Calculated properties

We ran PBEsol on HSE06 geometries on Ca on Hf's site next to F on O's site in monoclinic HfO2 (P21/c) (charge 0, spin 1/2, on the O site with 3 Hf at a mean 2.08 Å, about C1 symmetry, nucleus: O with 1 O at 2.13 Å and 4 Hf at 2.21 to 2.34 Å, 2.13 Å from the atom with the most spin) (remark: this charge is never the stable one) and found that its isotropic ¹⁷O hyperfine coupling a is -49.6 MHz, its axial ¹⁷O hyperfine coupling b (A∥ = a + 2b) is -54.3 MHz, its quadrupole coupling eQVzz/h of ¹⁷O is -5.27 MHz and its net spin on the atom (in its Voronoi cell) is 0.346 electrons.
We ran HSE on a pair made of an Al atom occupying a Zr lattice site and a C atom occupying an O lattice site in ordered Hf$_{0.5}$Zr$_{0.5}$O$_{2}$ (Pc, No. 7) (polar orthorhombic phase, Hf and Zr in alternate (001) planes, charge 0, spin 1/2, on the O site with 1 Hf and 2 Zr at a mean 2.11 Å, about C1 symmetry, nucleus: O with 1 Zr at 2.03 Å and 2 Hf at 2.04 to 2.12 Å, 3.07 Å from the atom with the most spin) and found that its isotropic ¹⁷O hyperfine coupling a is -10.0 MHz, its axial ¹⁷O hyperfine coupling b (A∥ = a + 2b) is -1.83 MHz, its net spin on the atom (in its Voronoi cell) is 0.016 electrons, its net s spin on the atom (in its PAW sphere) is 0.001 electrons and its net p spin on the atom (in its PAW sphere) is 0.008 electrons.
When Si on Al's site in θ-Al2O3 (C2/m) (charge 0, spin 1/2, on the Al site with 4 O at a mean 1.77 Å, about C1 symmetry, nucleus: O with 3 Al at 1.77 to 1.85 Å, 3.22 Å from the atom with the most spin) is calculated with DD-PBE0 on HSE06 geometries (remark: this charge is never the stable one), the isotropic ¹⁷O hyperfine coupling a is -44.9 MHz, the axial ¹⁷O hyperfine coupling b (A∥ = a + 2b) is -4.00 MHz, the quadrupole coupling eQVzz/h of ¹⁷O is 2.88 MHz and the net spin on the atom (in its Voronoi cell) is 0.037 electrons.
We ran PBEsol on HSE06 geometries on a Se atom occupying an O lattice site in monoclinic ZrO$_{2}$ (charge +1, spin 1/2, on the O site with 3 Zr at a mean 2.09 Å, about C1 symmetry, nucleus: O with 3 Zr at 2.09 to 2.20 Å, 2.58 Å from the atom with the most spin) (remark: this charge is never the stable one) and found that its isotropic ¹⁷O hyperfine coupling a is -9.39 MHz, its axial ¹⁷O hyperfine coupling b (A∥ = a + 2b) is -7.99 MHz, its quadrupole coupling eQVzz/h of ¹⁷O is -1.08 MHz and its net spin on the atom (in its Voronoi cell) is 0.052 electrons.
When a pair made of a Li atom occupying a Mg lattice site and a Sc atom occupying a Mg lattice site in periclase (MgO) (charge +1, spin 1/2, about Cs symmetry, nucleus: O with 6 Mg at 2.08 to 2.13 Å, 2.94 Å from the atom with the most spin, mean of 2 alike) is calculated with PBEsol on HSE06 geometries (remark: HSE06, which gave the structure, may spread the hole too far), the isotropic ¹⁷O hyperfine coupling a is -0.69 MHz, the axial ¹⁷O hyperfine coupling b (A∥ = a + 2b) is -5.12 MHz, the quadrupole coupling eQVzz/h of ¹⁷O is -0.66 MHz and the net spin on the atom (in its Voronoi cell) is 0.032 electrons.
We ran r²SCAN on HSE06 geometries on a pair made of a Zr atom occupying a Si lattice site and Li at an interstitial site in α-quartz SiO$_{2}$ (charge 0, spin 1/2, about C2 symmetry, nucleus: O with 2 Si at 1.60 to 1.62 Å, 3.86 Å from the atom with the most spin, mean of 2 alike) (remark: in a test radical the isotropic part was over 25% off the all-electron value) and found that its isotropic ¹⁷O hyperfine coupling a is -3.11 MHz and its axial ¹⁷O hyperfine coupling b (A∥ = a + 2b) is -0.21 MHz.
We ran HSE on F on O's site next to P on Si's site in HfSiO4 (I41/amd) (charge -1, spin 1/2, about C1 symmetry, nucleus: O with 1 Si at 1.66 Å and 2 Hf at 2.11 to 2.12 Å, 2.71 Å from the atom with the most spin) (remark: this charge is never the stable one) and found that its isotropic ¹⁷O hyperfine coupling a is -15.3 MHz, its axial ¹⁷O hyperfine coupling b (A∥ = a + 2b) is -1.82 MHz, its quadrupole coupling eQVzz/h of ¹⁷O is -2.44 MHz, its field-gradient asymmetry η is 0.48, its net spin on the atom (in its Voronoi cell) is 0.012 electrons and its net s spin on the atom (in its PAW sphere) is 0.002 electrons.
We ran PBEsol on HSE06 geometries on a vanadium atom occupying a Ti lattice site in anatase TiO$_{2}$ (charge 0, spin 1/2, about Cs symmetry, nucleus: O with 2 Ti at 1.88 to 1.90 Å and 1 V at 2.08 Å, 2.08 Å from the atom with the most spin) and found that its isotropic ¹⁷O hyperfine coupling a is 1.17 MHz, its axial ¹⁷O hyperfine coupling b (A∥ = a + 2b) is -1.71 MHz, its quadrupole coupling eQVzz/h of ¹⁷O is 1.00 MHz and its net spin on the atom (in its Voronoi cell) is 0.010 electrons.
When a Br atom occupying an O lattice site in beta-Ga$_{2}$O$_{3}$ (C2/m, No. 12) (charge +2, spin 1/2, on the O site with 3 Ga at a mean 1.91 Å, about C1 symmetry, nucleus: O with 3 Ga at 1.85 to 1.92 Å, 2.82 Å from the atom with the most spin) is calculated with r²SCAN on HSE06 geometries (remark: this charge is never the stable one; in a test radical the isotropic part was over 25% off the all-electron value), the isotropic ¹⁷O hyperfine coupling a is -7.67 MHz and the axial ¹⁷O hyperfine coupling b (A∥ = a + 2b) is -6.39 MHz.